Simulation summary

Mg-Pt-Sn compound Mg4PtSn3 (P4/mmm, #123) by r²SCAN -> permittivity at 633 nm (ε1) -25, permittivity at 633 nm (ε2) 14